Simulation summary

## N in place of one Mo atom 4.4 Å below the Mo(110) surface, N relaxes off the site
rev-vdW-DF2 results
height of N above the clean surface's top atoms: -5.31 Å
displacement of N from the lattice site: 1.29 Å
distance from N to the nearest Mo: 2.05 Å
Bader charge of N: -1.30 e
largest displacement of a host atom: 0.19 Å